1. O2Si (#217): r²SCAN average Si vibrational frequency ωav 615 1/cm, average O vibrational frequency ωav 542 1/cm
2. CuHg2BSe4 (I-4): r²SCAN average Cu vibrational frequency ωav 118 1/cm, average Hg vibrational frequency ωav 57 1/cm, average B vibrational frequency ωav 503 1/cm, average Se vibrational frequency ωav 162 1/cm
3. cesium platinum oxide (Cs2Pt3O8) (#12): r²SCAN average Cs vibrational frequency ωav 68 1/cm, average Pt vibrational frequency ωav 192 1/cm, average O vibrational frequency ωav 457 1/cm
4. FHo4Na5O16Si4 (#82): r²SCAN average Na vibrational frequency ωav 176 1/cm, average Ho vibrational frequency ωav 142 1/cm, average Si vibrational frequency ωav 603 1/cm, average O vibrational frequency ωav 473 1/cm, average F vibrational frequency ωav 269 1/cm
5. CaTi5O11 (Pnma): r²SCAN average Ca vibrational frequency ωav 195 1/cm, average Ti vibrational frequency ωav 320 1/cm, average O vibrational frequency ωav 429 1/cm
6. CuNi2O8P2 (#14): r²SCAN+U average Cu vibrational frequency ωav 201 1/cm, average Ni vibrational frequency ωav 214 1/cm, average P vibrational frequency ωav 639 1/cm, average O vibrational frequency ωav 531 1/cm
7. NdB3O6 (C2/c): r²SCAN average Nd vibrational frequency ωav 142 1/cm, average B vibrational frequency ωav 882 1/cm, average O vibrational frequency ωav 540 1/cm
8. EuFeO6Te (#163): r²SCAN+U average Eu vibrational frequency ωav 117 1/cm, average Fe vibrational frequency ωav 257 1/cm, average Te vibrational frequency ωav 250 1/cm, average O vibrational frequency ωav 437 1/cm
9. barium lanthanum tantalum nitride (BaLa2Ta2N6) (#139): r²SCAN average Ba vibrational frequency ωav 107 1/cm, average La vibrational frequency ωav 127 1/cm, average Ta vibrational frequency ωav 172 1/cm, average N vibrational frequency ωav 433 1/cm
10. strontium magnesium cobalt oxide (Sr3MgCoO6) (#15): r²SCAN+U average Sr vibrational frequency ωav 154 1/cm, average Mg vibrational frequency ωav 309 1/cm, average Co vibrational frequency ωav 343 1/cm, average O vibrational frequency ωav 394 1/cm
11. silver palladium scandium oxide (Ag3PdSc3O8) (#12): r²SCAN average Ag vibrational frequency ωav 105 1/cm, average Pd vibrational frequency ωav 248 1/cm, average Sc vibrational frequency ωav 271 1/cm, average O vibrational frequency ωav 443 1/cm
12. alpha-BaF6Zr: r²SCAN average Ba vibrational frequency ωav 92 1/cm, average Zr vibrational frequency ωav 244 1/cm, average F vibrational frequency ωav 294 1/cm